Simulation summary

α-magnesium bismuthide (P$\bar{3}$m1) by r2SCAN+rVV10 → average phonon frequency of the Mg atoms 179 cm^-1, average phonon frequency of the Bi atoms 69 cm^-1
Cr$_2$PdAg$_2$S$_6$ (C2/m) by r2SCAN → specific heat capacity at constant volume c$_V$ (T = 298 K) 0.395 J/g·K